First-principles data

With PBEsol, we obtain for tetragonal Ba$_{7}$Bi$_{3}$S$_{2}$ in I4/mmm an atomic volume of 42 Å^3/atom. With r2SCAN, we obtain for monoclinic Ta$_{2}$Se$_{3}$ in P2$_{1}$/m (+1% axial strain in the [100] direction) an atomic volume of 20 Å^3/atom. With rev-vdW-DF2, we obtain for HfTaSnSe6 in Cm (at 3 GPa) an atomic volume of 23 Å^3/atom. With OFR2, we obtain for monoclinic Pt$_{2}$CuAl in P2/m an atomic volume of 14 Å^3/atom. With r2SCAN+D3(BJ), we obtain for triclinic C$_{3}$H$_{5}$NSe$_{2}$ in P-1 an atomic volume of 13 Å^3/atom. With r2SCAN+D3(BJ), we obtain for triclinic C$_{6}$F$_{8}$O$_{4}$ in P-1 an atomic volume of 12 Å^3/atom. Calculations on rhombohedral PtAg in R-3m (at a pressure of 2.5 GPa) with EAM (force field) yield an atomic volume of 15 Å^3/atom. With GFN1-xTB (tight binding), we obtain for orthorhombic Ga$_{2}$AlAs$_{3}$ in Cmc2$_{1}$ (Cmc21-type order, 56% pairs of dissimilar atoms) an atomic volume of 23 Å^3/atom. With PBEsol, we obtain for BaLaNaS3 in Cmcm an atomic volume of 26 Å^3/atom. With PBEsol, we obtain for monoclinic CoNiAgSb$_{4}$ in C2/m (biaxially strained by +1% in the (010) plane) an atomic volume of 20 Å^3/atom. Calculations on tetragonal Ca$_{2}$ZrTiO$_{6}$ in P4/mmm with TM yield an atomic volume of 13 Å^3/atom. With rev-vdW-DF2, we obtain for BiSe2 in C2/m (-3.6% uniaxial strain along [010]) an atomic volume of 27 Å^3/atom.